Calculations on a (10-10) slab of Hf2(CN2)N2 (space group P-3m1) (outermost layer half a plane of CN2, subsurface HfN) with r2SCAN meta-GGA yield an E_surf of 1.44 J m⁻².

Calculations on the (101) surface of In2TeSe4 (space group I4/m) (ending in Se over In) with r2SCAN+rVV10 yield an E_surf of 0.46 J m⁻².

Calculations on a (021) slab of C14H18O12S2Zn (space group P-1) (outermost layer O, subsurface 3 H) with r2SCAN+rVV10 yield an E_surf of 0.20 J m⁻².

With r2SCAN meta-GGA, we obtain for a (100) slab of BaBi2O5 (space group Cmcm) (outermost layer BaBi2O5, subsurface BaBi2O5) an E_surf of 0.64 J m⁻².

Calculations on a (100) slab of Sc2V2O7 (space group P-1) (outermost layer half a plane of O, subsurface O and V) with r2SCAN+U yield an E_surf of 1.17 J m⁻².

Calculations on the (001) surface of BeSnSb2 (space group I-42d) (ending in half a plane of Sb over BeSn) with r2SCAN+rVV10 yield an E_surf of 0.87 J m⁻².

Calculations on a (11-23) slab of Sc3MoO6 (space group R-3) (outermost layer half a plane of O, subsurface half a plane of Mo, half a plane of O and O) with r2SCAN+U yield an E_surf of 1.46 J m⁻².

Calculations on a (001) slab of YPdSi (space group Pmmn) (outermost layer Pd, subsurface Si) with r2SCAN meta-GGA yield an E_surf of 1.65 J m⁻².